Simulation summary

KOsF6 (R-3) by Boltzmann equation in r2SCAN => mean width of the phonons, as a share of their frequency, at 300 K by the Boltzmann equation in r2SCAN 13.00 %